Task: estimate the r2SCAN+U shifted to the HSE06 gap result for Ca2NiIrO6 in C2/m, no. 12.
Answer: 589 nm refractive index along an indicatrix axis inclined at 24° to a 3.23, refractive index n along [010] at λ = 589 nm 3.38 and n (λ = 589 nm, E at 59° to c) 3.76